Calculated properties

HSE06 run on Ga₃AlP₄(110) surface in P4̄3m, cubic, GaAlP₂-terminated, with Ga₂P₂ beneath, from the bulk band edges finished: ionization energy = 5.85 eV